According to r2SCAN meta-GGA, interstitial Os in V2AlC (space group P63/mmc) has a magnetic moment of Os of 0 μB, a relaxation volume of 17.3 Å³, a shortest Os-Al distance of 2.26 Å and a shortest Os-V distance of 2.48 Å.